{"compound": "reduced-density amorphous InGaZnO4 (ρ = 4.75 g cm⁻³)", "system": "Ga atom (neighbours O at 1.86, 1.86 and 1.86 Å; H at 1.54 Å; nearest metal Zn at 3.16 Å; 1.54 Å from the defect) at an O vacancy holding two H (charge 0; as two H on metals; the missing O was bonded to 2 In, 1 Ga and 1 Zn; nearest metals Zn at 2.0 Å, Ga at 2.4 Å, In at 2.5 Å, In at 2.5 Å and Ga at 3.3 Å)", "method": "HSE06 ΔSCF on r2SCAN geometries", "remark": "not checked against measurements; a learned potential made the glass", "XPS chemical shift ΔEb of the Ga 2p level relative to its mean in the defect-free film [eV]": -0.25}